Compound  Space group  System  Method  Remark  Result
amorphous In-Zn-O with In:Zn = 1:3  -  O atom (bonded to 1 In and 3 Zn; 2.69 Å from the defect) at interstitial H (charge +1; as a hydroxyl; nearest metals Zn at 2.3 Å, Zn at 2.5 Å, Zn at 2.5 Å, Zn at 2.5 Å and In at 2.6 Å)  r2SCAN  such values missed their lab check; a learned potential made the glass  quadrupole coupling C_Q of ¹⁷O 3.19 MHz; field-gradient asymmetry η 0.50
*N2O → *N2 + *O on C6H6*-precovered Mo(110), 1.7 C6H6* nm⁻²  -  1.75 nm² surface supercell  rev-vdW-DF2  this method missed its lab check on clean surfaces' barriers  reverse activation barrier from the separately adsorbed products 3.23 eV; energy of the transition state relative to the gas-phase reactant -2.98 eV
Al3 Os2  #139  free-standing (101) nanofilm (thickness 3.09 nm), 51-layer slab, Al-terminated on both sides, outermost Al–Al interlayer spacing 0.59 Å before relaxation, transport along [010] at 300 K, projected onto atomic spheres  r2SCAN  magnetic here, unlike the bulk, perhaps spuriously; functionals differ widely on its moments  share of the ballistic conductance (layer 7 from the top, Al) 0.4 %; share of the ballistic conductance (layer 8 from the top, Os) 4.3 %; share of the ballistic conductance (layer 9 from the top, Os) 4.0 %; share of the ballistic conductance (layer 10 from the top, Al) 0.4 %; share of the ballistic conductance (layer 11 from the top, Al) 0.2 %; share of the ballistic conductance (layer 12 from the top, Al) 0.4 %
the reaction cyclo[C(CHO)CHCHCHCH]* → cyclo[C(CO)CHCHCHCH]* + H* on Ir(100)  -  -  optB88-vdW//rev-vdW-DF2  the same calculation in rev-vdW-DF2 missed its lab check  activation barrier from the adsorbed reactant 0.76 eV
single Zr adatom on freestanding 1H-MoS2 monolayer with a vertical O_S + O_S substitutional pair  -  at the first-order saddle point of the penetration path  r²SCAN+rVV10  -  shortest Zr-S distance 2.60 Å; deformation energy of the sheet 8.21 eV
antipolar o-ZrO2 (Pbca) with Sn substituted at 6.25% of the cation sites  -  in-plane lattice fixed to the polar phase's (111) plane at +2% biaxial strain, most stable orientation of this phase, one Zr30Sn2O64 special quasirandom structure  r²SCAN+rVV10  -  volume per cation site 34.49 Å³; mean in-plane stress (positive if tensile) 8.2 GPa
wz-Al0.75Sc0.25N with Zr and compensating vacancies on 6.25% and 2.08% of the cation lattice sites, respectively  -  Al32Sc12Zr3N48 SQS (one configuration), (0001) film strained biaxially by -3%, homogeneous +P to -P or reverse switching through the layered hexagonal structure  r²SCAN+rVV10  this method missed its lab check; real films switch at far lower fields  intrinsic coercive field from the path's steepest slope (forward) 32.2 MV/cm; intrinsic coercive field from the path's steepest slope (backward) 32.0 MV/cm
(101) surface of α-cristobalite SiO2 with 4.9 Q³ silanols/nm²  -  band of the Hf-H stretch of HfH bonded to two Cl and two O (one mode per cell) at the reacting site after the step O-HfCl3* + H2 → O-HfHCl2* + HCl (earlier: HfCl4 binds at O-H and loses Cl as HCl), 1.6 nm² supercell  PBEsol  not checked against measurements; the product may have lower forms; rough, from few k-points  infrared intensity (per cell, summed over both in-plane directions) 650 km/mol
Ga1 N1  -  Sn_{Ga}–Cd_{Ga} pair, charge +1, spin 1/2, about Cs symmetry, nucleus: Ga with 4 N at 1.93 to 1.95 Å, 1.95 Å from the atom with the most spin  PBEsol on HSE06 geometries  the isotropic part lacks core polarization  isotropic ⁶⁹Ga hyperfine coupling a -44.7 MHz; axial ⁶⁹Ga hyperfine coupling b (A∥ = a + 2b) 1.86 MHz
Si2H6 adsorbed on fluorinated β-Ga2O3(010), with 2.9 terminal F and 8.7 bridging F per nm²  -  coverage 0.73 per nm², intact  r²SCAN+rVV10  the surface is metastable, as it has a lower form; at best metastable, as a reacted form is lower in r2SCAN+rVV10  deformation energy of the surface 0.19 eV; deformation energy of the adsorbate 0.10 eV; interaction energy of the deformed adsorbate and surface -1.22 eV; nonlocal dispersion term of the adsorption energy -0.31 eV
gaseous TeH(SH)  -  name: hydrido(sulfanyl)tellurium  binary-encounter-Bethe (BEB) theory on G0W0 levels//ωB97X-D3(BJ)  not checked against measurements  electron-impact ionization rate coefficient (Maxwellian electrons, kT = 2 eV) 6.7e-16 m³/s; electron-impact ionization rate coefficient (Maxwellian electrons, kT = 3 eV) 4.4e-15 m³/s; electron-impact ionization rate coefficient (Maxwellian electrons, kT = 5 eV) 2.3e-14 m³/s; electron-impact ionization rate coefficient (Maxwellian electrons, kT = 10 eV) 9.5e-14 m³/s
corundum (Al2O3)  -  Mg_{Al}–Ga_{Al} pair, charge +1, spin 1, about C1 symmetry, nucleus: O with 3 Al at 1.86 to 2.04 Å, 6.17 Å from the atom with the most spin  r²SCAN on HSE06 geometries  -  quadrupole coupling eQVzz/h of ¹⁷O -9.17 MHz; net spin on the atom (in its Voronoi cell) 0.548 electrons
N1 Ta1  #189  V_Ta–S complex, lowest in energy of the symmetry-distinct Ta sites, S coordination: 1 Ta + 3 N, incl. vacancy formation, reference states: gaseous S2 for S, pure element for the removed Ta  PBEsol on rescaled r²SCAN geometries  not checked against measurements  solution energy (without zero-point energy) 4.16 eV; solution energy (with zero-point energy from r2SCAN) 4.19 eV
solid ScF3  Pm-3m  etch reaction ScF3(s) + 2 H2O(g) → ScF(OH)2(g) + 2 HF(g)  rev-vdW-DF2//r²SCAN+rVV10  only r2SCAN+rVV10 has a lab check's verdict  overall reaction energy per atom removed 4.46 eV
cubic Y2O3  Ia-3  Al on Y's site next to Hf on Y's site, charge +1, on the Y site with 6 O at 2.25 to 2.33 Å and the Y site with 6 O at 2.28 Å  r2SCAN  -  Bader charge of Y (one atom 4.6 Å from the defect's centre) 2.20 e
AlAs  F-43m  recoiling As atom, bonded to 4 Al, 144-atom cell at 0 K, kicked along [-0.2 -1 -0.57], 29° from pointing at a bonded neighbour, on a line that passes 1.2 Å from the Al atom 2.1 Å ahead, one trajectory after a recoil of 29.7 eV  r²SCAN molecular dynamics  -  potential energy over the perfect crystal's (at 59.87 fs) 15.55 eV; potential energy over the perfect crystal's (at 88.84 fs) 19.44 eV; potential energy over the perfect crystal's (at 135.83 fs) 23.29 eV; potential energy over the perfect crystal's (at 201.09 fs) 21.94 eV; potential energy over the perfect crystal's (at 303.67 fs) 19.85 eV; potential energy over the perfect crystal's (at 452.09 fs) 18.01 eV